{"compound": "amorphous InGaZnO4 of low density (4.75 g/cm³)", "system": "O atom (of a hydroxyl; neighbours Zn at 1.91 Å (which has 3 O), Ga at 1.95 Å (4 O); H at 0.972 Å; 0.97 Å from the defect) at interstitial H (charge +1; as a hydroxyl; nearest metals Zn at 2.4 Å, Ga at 2.5 Å, Zn at 2.7 Å, Zn at 3.3 Å and Zn at 3.3 Å), 1 eV broadening, energy scale calibrated to ZnO's measured peak", "method": "r²SCAN with a full core hole", "remark": "not checked against measurements; a learned potential made the glass; includes a lasting rearrangement of the glass", "absolute height of the 1st of 2 peaks in the oxygen K-edge absorption spectrum [Mb]": 1.72, "oxygen K-edge photoabsorption cross section at peak 2 of 2 [Mb]": 0.49}
{"compound": "amorphous In-Ga-Zn-O (In:Ga:Zn = 1:4:1)", "system": "O atom (neighbours Ga at 1.90 Å (which has 4 O), Ga at 1.99 Å (5 O), In at 2.14 Å (6 O), In at 2.60 Å (5 O); 2.51 Å from the defect) at an O vacancy (charge 0; the missing O was bonded to 1 In and 2 Ga; nearest metals Ga at 1.3 Å, In at 1.9 Å, Ga at 2.0 Å, Zn at 3.3 Å and Ga at 3.4 Å), 1 eV broadening, energy scale calibrated to ZnO's measured peak", "method": "r²SCAN with a full core hole", "remark": "not checked against measurements; a learned potential made the glass", "absolute height of the 1st of 3 peaks in the oxygen K-edge absorption spectrum [Mb]": 1.36, "oxygen K-edge photoabsorption cross section at peak 2 of 3 [Mb]": 0.56, "O K-edge XAS peak height (absolute cross section, 3rd of 3 peaks) [Mb]": 0.64}
{"compound": "amorphous In-Ga oxide (In:Ga = 1:2)", "system": "O atom (neighbours Ga at 1.79 Å (which has 4 O), Ga at 1.87 Å (4 O), Ga at 2.08 Å (5 O)), defect-free, quenched sample 4, 1 eV broadening, energy scale calibrated to ZnO's measured peak", "method": "r²SCAN with half a core hole", "remark": "not checked against measurements; a learned potential made the glass", "absolute height of the 1st of 3 peaks in the oxygen K-edge absorption spectrum [Mb]": 1.01, "oxygen K-edge photoabsorption cross section at peak 2 of 3 [Mb]": 1.22, "O K-edge XAS peak height (absolute cross section, 3rd of 3 peaks) [Mb]": 0.58}
{"compound": "amorphous gallium-zinc oxide (1:2 Ga:Zn)", "system": "O atom (neighbours Ga at 1.84 Å (which has 4 O), Ga at 1.84 Å (4 O), Ga at 1.96 Å (5 O)), defect-free, quenched sample 4, 1 eV broadening, energy scale calibrated to ZnO's measured peak", "method": "r²SCAN with half a core hole", "remark": "not checked against measurements; a learned potential made the glass", "absolute height of the 1st of 2 peaks in the oxygen K-edge absorption spectrum [Mb]": 1.18, "oxygen K-edge photoabsorption cross section at peak 2 of 2 [Mb]": 0.78}
{"compound": "amorphous In-Ga-Zn-O (In:Ga:Zn = 4:1:1)", "system": "O atom (neighbours In at 2.18 Å (which has 5 O), In at 2.26 Å (5 O), In at 2.31 Å (6 O), In at 2.35 Å (5 O); 2.15 Å from the defect) at an O vacancy (charge +2; the missing O was bonded to 2 In and 1 Zn; nearest metals Zn at 1.9 Å, In at 1.9 Å, In at 2.3 Å, In at 3.1 Å and In at 3.2 Å), 1 eV broadening, energy scale calibrated to ZnO's measured peak", "method": "r²SCAN with half a core hole", "remark": "not checked against measurements; a learned potential made the glass", "absolute height of the 1st of 3 peaks in the oxygen K-edge absorption spectrum [Mb]": 1.26, "oxygen K-edge photoabsorption cross section at peak 2 of 3 [Mb]": 1.00, "O K-edge XAS peak height (absolute cross section, 3rd of 3 peaks) [Mb]": 0.38}
{"compound": "amorphous indium-gallium oxide (2:1 In:Ga)", "system": "O atom (of a hydroxyl; neighbours In at 2.23 Å (which has 6 O), In at 2.26 Å (5 O); H at 0.971 Å; 0.97 Å from the defect) at interstitial H (charge +1; as a hydroxyl; nearest metals In at 2.6 Å, In at 2.6 Å, In at 2.8 Å, Ga at 2.8 Å and Ga at 3.0 Å), 1 eV broadening, energy scale calibrated to ZnO's measured peak", "method": "r²SCAN with half a core hole", "remark": "not checked against measurements; a learned potential made the glass", "absolute height of the 1st of 3 peaks in the oxygen K-edge absorption spectrum [Mb]": 0.64, "oxygen K-edge photoabsorption cross section at peak 2 of 3 [Mb]": 1.50, "O K-edge XAS peak height (absolute cross section, 3rd of 3 peaks) [Mb]": 0.41}
{"compound": "amorphous In-Ga-Zn-O (In:Ga:Zn = 2:1:3)", "system": "O atom (neighbours Zn at 1.97 Å (which has 4 O), In at 2.03 Å (5 O), In at 2.13 Å (6 O)), defect-free, quenched sample 6, 1 eV broadening, energy scale calibrated to ZnO's measured peak", "method": "r²SCAN with a full core hole", "remark": "not checked against measurements; a learned potential made the glass", "absolute height of the 1st of 2 peaks in the oxygen K-edge absorption spectrum [Mb]": 1.10, "oxygen K-edge photoabsorption cross section at peak 2 of 2 [Mb]": 0.63}
{"compound": "amorphous indium-zinc oxide (5:1 In:Zn)", "system": "O atom (neighbours In at 2.14 Å (which has 6 O), In at 2.15 Å (5 O), In at 2.15 Å (6 O), In at 2.17 Å (6 O)), defect-free, quenched sample 7, rearranged to a lower form, 1 eV broadening, energy scale calibrated to ZnO's measured peak", "method": "r²SCAN with a full core hole", "remark": "not checked against measurements; a learned potential made the glass", "absolute height of the 1st of 4 peaks in the oxygen K-edge absorption spectrum [Mb]": 1.10, "oxygen K-edge photoabsorption cross section at peak 2 of 4 [Mb]": 0.66, "O K-edge XAS peak height (absolute cross section, 3rd of 4 peaks) [Mb]": 0.78, "σ_abs at the 4th of 4 O K-edge maxima [Mb]": 0.45}
{"compound": "amorphous In-Ga-Zn-O (In:Ga:Zn = 2:1:2)", "system": "O atom (neighbours Ga at 1.85 Å (which has 4 O), Zn at 2.04 Å (4 O), In at 2.07 Å (5 O); 1.38 Å from the defect) at an O vacancy (charge +2; the missing O was bonded to 2 In and 1 Ga; nearest metals Ga at 2.0 Å, In at 2.4 Å, In at 2.4 Å, Zn at 3.1 Å and Ga at 3.3 Å), 1 eV broadening, energy scale calibrated to ZnO's measured peak", "method": "r²SCAN with a full core hole", "remark": "not checked against measurements; a learned potential made the glass", "absolute height of the 1st of 3 peaks in the oxygen K-edge absorption spectrum [Mb]": 0.91, "oxygen K-edge photoabsorption cross section at peak 2 of 3 [Mb]": 0.85, "O K-edge XAS peak height (absolute cross section, 3rd of 3 peaks) [Mb]": 0.58}